Computed values

Calculations on Ge1 O1 Th1 (Cmcm) with DFT (r2SCAN) yield a decomposition energy (negative if stable) of -2 meV/atom and a DOS at the Fermi level of 0.16 per eV per atom. Calculations on Ir2SnSb (iridium tin antimonide) (Pmmn) with DFT (r2SCAN) yield a decomposition energy (negative if stable) of 24 meV/atom and a DOS at the Fermi level of 0.40 per eV per atom. With hybrid DFT (HSE06), we obtain for Zr2CuAu3In2 intermetallic (P-4m2) (remark: with spin-orbit coupling) a decomposition energy (negative if stable) of 40 meV/atom. With DFT (r2SCAN), we obtain for As1 Ga1 Si1 (Imm2) a decomposition energy (negative if stable) of 26 meV/atom. Calculations on ZnI2 (P1) with r²SCAN+rVV10 yield a decomposition energy (negative if stable) of 39 meV/atom. Calculations on As6 S5 (P1) with r²SCAN+rVV10 yield a decomposition energy (negative if stable) of 22 meV/atom. Calculations on YNi6Pt24Pb intermetallic (P4/mmm) with DFT (r2SCAN) (remark: with spin-orbit coupling) yield a decomposition energy (negative if stable) of 53 meV/atom. Calculations on Al13 Hf2 Na1 Si1 Ta2 (P4/nmm) with DFT (r2SCAN) yield a decomposition energy (negative if stable) of 15 meV/atom and a DOS at the Fermi level of 0.17 per eV per atom.